Computed values

La₃ZnO (space group Imma), neutral V_La center (13-fold site), 30-atom supercell, referenced to the pure elements by MACE-MPA-0 (machine-learned potential) (remark: doubtful: a label or description may not fit the structure that was computed) → ΔEf 1.04 eV
LaAlGe₂ (space group Cmcm) by BEEF-vdW → DOS near EF (about ±0.2 eV) 0.394 states/eV per atom